DFT results

Mo<sub>3</sub>TiS<sub>2</sub>Te<sub>6</sub> (space group No. 156), neutral Mo<sub>Te</sub> defect (site 4 of 6), 36-atom cell, from the pure elements | r2SCAN+rVV10 | formation enthalpy 4.24 eV
YFe2Ga2C (space group P4/mmm), neutral C vacancy, 24-atom cell, from the pure elements | r2SCAN meta-GGA (remark: doubtful: the cells may be in different spin or electronic states, so their differences needn't come from the stated change) | formation enthalpy -0.62 eV
ordered Pb<sub>2</sub>SnSe<sub>1.5</sub>Te<sub>1.5</sub> (space group No. 1), neutral Sn<sub>Se</sub> defect (site 1 of 3), 24-atom cell, from the pure elements | HSE06 hybrid DFT (remark: doubtful: it includes the strain energy of another functional's geometry) | formation enthalpy 2.58 eV
Ga<sub>8</sub>AgMg<sub>2</sub> (space group No. 123), neutral Ag<sub>Ga</sub> defect (site 2 of 3), 33-atom cell, from the pure elements | DFT (PBEsol) | formation enthalpy -0.17 eV
In<sub>3</sub>Rh<sub>2</sub>La<sub>3</sub> (space group No. 2), neutral Vac<sub>Rh</sub> defect, 32-atom cell, from the pure elements | PET-OMat-S (machine-learned potential) | formation enthalpy 1.37 eV
ordered InSe<sub>0.5</sub>S<sub>0.5</sub> (space group No. 44), neutral H<sub>i</sub> defect, 32-atom cell, from the pure elements | r2SCAN+D3(BJ) | formation enthalpy 1.61 eV
InPt<sub>5</sub> (space group No. 12), neutral Vac<sub>Pt</sub> defect (site 3 of 3), 36-atom cell, In-rich | r2SCAN meta-GGA | formation enthalpy 0.04 eV
Ga<sub>2</sub>Cu<sub>5</sub>Au (space group No. 139), neutral Cu<sub>Ga</sub> defect, 32-atom cell, from the pure elements | HSE06 hybrid DFT (remark: doubtful: it includes the strain energy of another functional's geometry) | formation enthalpy 0.23 eV
Sn<sub>2</sub>Rh<sub>3</sub>Y (space group No. 183), neutral Rh<sub>Sn</sub> defect, 36-atom cell, from the pure elements | DFT (PBEsol) | formation enthalpy 2.25 eV
VMoWSe<sub>6</sub>, neutral Va<sub>Se</sub> defect (next to 1 V and 2 W) in a sheet, 27-atom cell, from the pure elements | r2SCAN meta-GGA | formation enthalpy 2.93 eV
ordered Ga<sub>0.25</sub>Al<sub>0.75</sub>As<sub>0.25</sub>Sb<sub>0.75</sub> (space group No. 156), neutral Vac<sub>Sb</sub> defect (site 3 of 3), 32-atom cell, from the pure elements | N12 | formation enthalpy 3.22 eV
PtV<sub>3</sub>Hf<sub>2</sub> (space group No. 166), neutral Va<sub>Pt</sub> defect, 24-atom cell, from the pure elements | DFT-LDA (remark: doubtful: it includes the strain energy of another functional's geometry) | formation enthalpy 5.84 eV
Ti<sub>8</sub>C<sub>4</sub>N<sub>3</sub>O (space group No. 166), neutral O<sub>i</sub> defect, 32-atom cell, from the pure elements | r2SCAN meta-GGA | formation enthalpy 1.91 eV
ordered Cs<sub>0.5</sub>Na<sub>0.5</sub>PbBr<sub>3</sub> (space group No. 146), neutral Li<sub>i</sub> defect, 30-atom cell, from the pure elements | mBEEF (remark: doubtful: it includes the strain energy of another functional's geometry) | formation enthalpy -0.56 eV
Ni<sub>3</sub>CoZr<sub>2</sub>Si<sub>4</sub> (space group No. 115), neutral Co<sub>Zr</sub> defect, 40-atom cell, from the pure elements | r2SCAN meta-GGA (remark: doubtful) | formation enthalpy 4.12 eV
Cu<sub>4</sub>La<sub>3</sub>P<sub>4</sub> (space group No. 71), neutral O<sub>i</sub> defect, 33-atom cell, from the pure elements | HSE06 hybrid DFT (remark: doubtful: it includes the strain energy of another functional's geometry) | formation enthalpy -3.81 eV